{"compound": "4H-carborundum", "system": "complex of H at an interstitial site and H at an interstitial site, 4H polytype, charge -1, spin 1/2, about C1 symmetry, nucleus: H with 3 Si at 1.90 to 1.97 Å and 3 C at 2.00 to 2.12 Å, part of the defect and with the most spin", "method": "PBEsol on HSE06 geometries", "remark": "this charge is never the stable one", "isotropic component of the ¹H hyperfine tensor [MHz]": 802, "electron–nuclear dipolar coupling A_dip of ¹H (A∥ = A_iso + 2A_dip) [MHz]": -0.58, "Voronoi atomic spin population ρ [electrons]": 0.383}
{"compound": "antiparallel bilayer of PtS2 on HfS2 midway between AbC AcB and AbC BaC stacking", "system": "sites lettered from the bottom, anions in capitals, strained to a common lattice", "method": "rev-vdW-DF2", "remark": "not checked against measurements; sensitive to the choice of valence shells", "stacking energy with respect to AbC AcB [meV per unit cell]": 19.98, "spacing of the atomic planes bounding the van der Waals gap [angstrom]": 3.057}